First-principles data

W substituting for Al at the Σ3 (112)[11̄0] symmetric tilt grain boundary in IrAl with the CsCl structure (one solute atom per 0.88 nm²) was studied in RPBE (remark: not checked against measurements), where its solute binding energy at the most stable site relative to a substitutional site in bulk IrAl, negative if bound equals -1.34 eV.